DFT (r2SCAN) predicts that GaCo4LiSe6 (P6_3) has a maximum on-site magnetic moment of 2.32 μ_B, a magnetic polarization J of 0.00 T and an energy of the lowest non-ferromagnetic order relative to the ferromagnetic state of -127 meV per magnetic atom.